Simulation summary

monoclinic ScAlPAs [Cc]
functional: PET-OMat-S (machine-learned potential)
lowest zone-centre optic mode frequency (negative when imaginary): 84.77 cm⁻¹